Task: estimate the PBEsol result for niobium-site vanadium in F6GaNb (R-3, no. 148) (1 in 4).
Answer: lattice parameter a 6.188 Å, cell length c 15.44 Å, average distance from the impurity site to the 6 nearest atoms 1.787 Å and change in average atomic volume -4.196 %

Task: estimate the r2SCAN result for lanthanum-site hafnium (Hf_La) in Ba2LaO6Ta (R-3, no. 148) (1 in 4).
Answer: lattice parameter a 6.064 Å, cell length c 14.74 Å, average distance from the impurity site to the 6 nearest atoms 2.159 Å and change in average atomic volume -3.406 %

Q: What does r2SCAN give for gallium-site zinc (Zn_Ga) in AgGaSc2 (P4/mmm, no. 123) (1 in 8)?
A: The lattice parameter a is 3.334 Å, the cell length c is 6.944 Å, the average distance from the impurity site to the 8 nearest atoms is 2.909 Å and the change in average atomic volume is -0.063 %.

Q: What does r2SCAN give for Pb3Se2Sn3Te4 (Cm, no. 8) (remark: doubtful: the k-mesh, or the interpolation on it, may be too coarse)?
A: The lattice parameter a is 15.16 Å, the length of lattice vector b is 4.472 Å and the cell length c is 12.97 Å.

As measured, Pt3Ti (Pm-3m) has a = 3.898 Å (L1_2, 298 K).
Q: What does r2SCAN give for Cu3Au-type Pt3Ti?
A: The lattice parameter a is 3.921 Å, the crystallographic density Dx is 17.44 g/cc, the mean distance to the closest neighbouring atom is 2.772 Å and the smallest interatomic separation is 2.772 Å.

Task: estimate the r2SCAN result for cobalt-site iridium (Ir_Co) (next to 8 Co, 2 Nb and 2 W) in Co9NbTiW (Amm2, no. 38) (1 in 18).
Answer: lattice parameter a 3.593 Å, length of lattice vector b 5.071 Å, cell length c 15.23 Å, average distance from the impurity site to the 12 nearest atoms 2.580 Å and change in average atomic volume 1.935 %

Task: estimate the r2SCAN result for platinum-site nickel (Ni_Pt) (next to 1 Al, 2 Ge, 4 Pt and 4 Sc) in AlGePt4Sc2 (Amm2, no. 38) (1 in 12).
Answer: lattice parameter a 7.139 Å, length of lattice vector b 3.556 Å, cell length c 10.29 Å, average distance from the impurity site to the 11 nearest atoms 2.789 Å and change in average atomic volume -1.108 %

Q: What does r2SCAN give for B2Pt5 (P-1, no. 2)?
A: The lattice parameter a is 4.795 Å, the length of lattice vector b is 5.871 Å and the cell length c is 7.261 Å.